First-principles data

* ordered W0.5Mo0.5STe in P3m1, Nb replacing W, 1 of 4 replaced: rev-vdW-DF2 energy of substitution -1.23 eV
* ScNi2 in Fd-3m, Ta replacing Sc, 1 of 8 replaced: SevenNet-0 (machine-learned potential) energy of substitution 0.88 eV
* PtSeTe in Cm, Br replacing Te (site 1 of 3), 1 of 9 replaced: DFT-LDA (remark: doubtful: it includes the strain energy of another functional's geometry) energy of substitution -0.27 eV
* Pt5CdAs in P4/mmm, Pb substituting for As, 1 in 4: DFT (PBE) (remark: doubtful) energy of substitution 1.83 eV
* InSb3Se2Te4 in P1, S replacing Se (next to 1 In and 2 Sb), 1 of 6 replaced: r²SCAN+D3(BJ) (remark: doubtful: it includes the strain energy of another functional's geometry) energy of substitution 0.01 eV
* rutile-type iridium dioxide, Hf replacing Ir, 1 of 8 replaced: DFT (PBE) (remark: doubtful: it includes the strain energy of another functional's geometry) energy of substitution -7.08 eV
* rhombohedral antimony tritelluride in R-3m, Mg replacing Sb, 1 of 14 replaced: PET-OMAD-S+D3(BJ) (machine-learned potential) energy of substitution -1.26 eV
* FeNiCu in P3m1, Mn substituting for Fe, 1 in 9: DFT (PBEsol) energy of substitution 0.27 eV